Q: What does ωB97X-D3(BJ) give for gaseous CH2ClBr⁺ (doublet, cation of: bromochloromethane)?
A: The Hirshfeld spin on Cl is 0.37 and the Hirshfeld spin on Br is 0.61.

Task: estimate the ωB97X-D3(BJ) result for gaseous CrO2Cl(NH2)⁺ (doublet, cation of: amidochlorodioxochromium).
Answer: Hirshfeld spin on Cl 0.10 and Hirshfeld spin population ρs(amido) 0.91